Task: estimate the scalar-relativistic CCSD(T) result for the bromine–rubidium neutral-atom pair in isolation (zero of energy at infinitely separated atoms, lowest electronic state obtained) (remark: not checked against measurements).
Answer: interatomic potential at 2 Å 2.960 eV, interatomic potential at 2.2 Å -0.634 eV and interatomic potential at 2.4 Å -2.516 eV

Task: estimate the HISS result for N on O's site in amorphous InGaZnO4 of low density (5.24 g/cm³) (at an O site originally bonded to Zn at 2.00 Å, In at 2.04 Å, In at 2.05 Å) (remark: a learned potential made the glass; not checked against measurements, and a related check on crystals missed; one site in one model).
Answer: E_CBM - E(1+/1−) 0.94 eV and E(1+/1−) - E_VBM 2.34 eV